DFT results

When the reaction [C4H9S]* + Ta(NMe2)5 → NMe2* + [C4H9S]Ta(NMe2)4 (Ta(NMe2)5 = pentakis(dimethylamido)tantalum) at a full inhibitor layer of butanethiol (bound by BuSH → C4H9S* + ½ H2; 5.7 per nm²), less one molecule per cell, on clean ruthenium (0001) surface (1.57 nm² cell) is calculated with rev-vdW-DF2//r2SCAN+rVV10 (remark: not checked against measurements; a structure isn't fully relaxed; an inhibitor lifts off the surface, over an unknown barrier; from a constrained structure, not a true saddle), the transition-state energy (relative to the separated reactants) is 6.02 eV and the activation barrier (from the adsorbed state) is 6.63 eV.
When Al(N(CH3)2)Cl* and Cl* formation from Al(N(CH3)2)Cl2* on the NiAl(110) surface terminated by aluminum and nickel is calculated with harmonic transition-state theory on optB88-vdW//rev-vdW-DF2 (remark: the same calculation in rev-vdW-DF2 missed its lab check on barriers), the log10 of the forward rate constant in s⁻¹ (200 °C) is 8.9, the log10 of the forward rate constant in s⁻¹ (300 °C) is 9.7, the log10 of the forward rate constant in s⁻¹ (400 °C) is 10.2, the log10 of the backward rate constant in s⁻¹ (300 °C, per site at unit coverages) is 12.6 and the log10 of the reaction probability per collision from the gas (300 °C) is 0.0.
We ran LDA on r2SCAN+rVV10 geometries on an Al_Hf–V_O pair at the 180° domain wall lying in the (010) plane of the polar o-phase (Pca2₁) of Hf0.5Zr0.5O2 (with the tetragonal pattern reversed and the polar layers in register, which is locally Pbca, cations ordered in planes that alternate along c, charge +1, defect at (0, 0, 0) and (0.25, -0.25, -0.25) of the non-polar parent's cell, 3-fold O site, one defect per 53 Å² of wall) (remark: not checked against measurements; uncorrected for its images' field, which can attract the wall) and found that its binding energy to the wall (positive if they attract) is -0.005 eV and its size of its energy difference between the two domains is 0.762 eV.
We ran r2SCAN on H interstitial close to the Si(001)/Si2N2O interface (4.3 Å into the amorphous Si2N2O from interface 2, bonded to 1 N at charge +1, bonded to 2 Si at charge -1, Fermi level at the VBM of Si, against H2 molecules) (remark: one site in one model; not checked against measurements) and found that its formation energy (charge +1) is 0.02 eV.
We ran ωB97X-D3(BJ) on the reactant complex of the gas-phase ligand exchange Ti(CH3)2Cp2 + AlH3 → TiH(CH3)Cp2 + AlH2(CH3) (singlet) and found that its entropy at 298 K and 1 bar relative to the separated reactants is -133.8 J/(mol K) and its total Hirshfeld charge on the first reactant's atoms is 0.28 e.
When an S atom (bonded to 2 O) of intact adsorbed SO2 on bare (100)-oriented silicon surface with asymmetric dimers in a primitive (2×2) pattern (coverage 0.85 per nm²) is calculated with r2SCAN ΔSCF on r2SCAN+rVV10 geometries (remark: not checked against measurements), the initial-state part of the S 2p3/2 shift (relative to S bonded to 2 O in gaseous SO2) is -1.92 eV.
When an O atom (in C12H27HfO3; bonded to C and Hf; accepting an H bond from O; O-C 1.42 Å, O-Hf 2.00 Å; one of 2 alike) of the adsorbed product of the step O-H* + Hf(OtBu)4 → O-Hf(OtBu)3* + tBuOH on hydroxyl-covered (0001) face of alpha-Al2O3 bearing 15.3 bridged OH groups per square nanometre (coverage 0.73 per nm²) is calculated with HSE06 ΔSCF on r2SCAN+rVV10 geometries (remark: its lab check passed, but had no case like this; the product may have lower forms), the core-level O 1s binding energy (from the vacuum level of the adsorbate-free surface, calibrated to one measured line) is 534.72 eV and the core-level O 1s binding-energy shift (relative to the substrate's own line) is 0.57 eV.
When an ordered monolayer of the thiol C12H26S (R-SH → RS* + ½ H2, R = dodecyl) on bare Ag(111) substrate (4.63 molecules per nm², 1 per cell) is calculated with r2SCAN+rVV10 on rev-vdW-DF2 geometries (remark: not checked against measurements; without the metal adatoms that real thiolates bind), the reaction energy per molecule (from the uncoated surface and the gas, negative if favourable) is -1.80 eV.